| Compound | System | Functional | Remark | Result |
|---|---|---|---|---|
| HCHO* → HCO* + H* on Ru(0001) at a precoverage of 1.3 COD per nm² | 1.59 nm² cell, cod: 1,5-cyclooctadiene | RPBE//rev-vdW-DF2 | not checked against measurements | reaction energy E_rxn, non-interacting separate adsorbates -0.33 eV |
| amorphous phase of In-Ga-Zn-O with 1:1:4 cation stoichiometry | H on metal at an O vacancy holding one H (charge +1) | LAK on r²SCAN geometries | such values missed their lab check, which had only other elements; a learned potential made the glass; some sites include a lasting rearrangement of the glass | size of the quadrupole coupling C_Q of ²H, mean over the 3 sites where it's bonded to 3 Zn 0.039 MHz |